Computed values

| formula | symmetry | system | functional | remark | result |
|---|---|---|---|---|---|
| monoclinic ZnNaCsO$_{2}$ | C2/c, No. 15 | - | PBEsol | - | formation energy from the elements -1.37 eV per atom |
| rhombohedral SnGe$_{8}$C | R3m, No. 160 | - | SCAN+rVV10 | - | DOS near E$_{F}$ (about ±0.2 eV) 0.096 states/eV per atom |
| cubic Al$_{2}$In$_{6}$O | Fm$\bar{3}$m, No. 225 | - | SevenNet-0 (machine-learned potential) | - | formation energy from the elements -0.03 eV per atom |
| trigonal Si$_{3}$GeSn$_{2}$ | P3m1, No. 156 | (0001) plane strained biaxially by -1.5% | r2SCAN | - | atomic volume 24.6 Å^3/atom |
| trigonal Pt$_{2}$TaS$_{3}$Se$_{3}$ | P3m1, No. 156 | ε_[1$\bar{1}$00] = -1.6%, uniaxial | rVV10 | without LO-TO splitting | highest Γ-point phonon frequency 315 cm^-1 |
| trigonal AlScYN$_{3}$ | P3m1, No. 156 | ε_[0001] = +2%, uniaxial | vdW-DF-cx | - | hole effective mass (harmonic mean over directions) 0.428 m_0 |
| trigonal MoTiSi$_{3}$C$_{5}$ | P3m1, No. 156 | - | HSEsol | - | calculated energy band gap 0.00 eV |
| orthorhombic Al$_{3}$BP$_{4}$ | Pmm2, No. 25 | - | LDA | - | formation energy from the elements -0.45 eV per atom |
| monoclinic Nb$_{2}$TaN | C2/m, No. 12 | - | r2SCAN | without LO-TO splitting | highest Γ-point phonon frequency 685 cm^-1 |
| TaIrSi2 | Pmc21 | - | LDA | - | DOS near E$_{F}$ (about ±0.2 eV) 0.321 states/eV per atom |
| rhombohedral CrYF$_{6}$ | R$\bar{3}$, No. 148 | - | PBEsol | doubtful | hole effective mass (harmonic mean over directions) 7.768 m_0 |
| CoAuSn | I4/mmm | - | PBEsol | - | formation energy from the elements 0.00 eV per atom |